Computed values

Calculations on CaCo10Mn (space group P6/mmm, #191) with PET-OMat-S (machine-learned potential) yield an elastic constant C44 of 48.54 GPa, a Poisson's ratio (Hill average) of 0.325, a longitudinal speed of sound in a polycrystal of 5.308 km/s, a transverse speed of sound in a polycrystal of 2.703 km/s and an elastic Debye temperature of 381.9 K.

Calculations on CrHfN2 (space group P4/mmm, #123) with PET-OMat-S (machine-learned potential) yield an elastic constant C44 of 92.01 GPa, a Poisson's ratio (Hill average) of 0.256, a longitudinal speed of sound in a polycrystal of 6.197 km/s, a transverse speed of sound in a polycrystal of 3.547 km/s and an elastic Debye temperature of 534.3 K.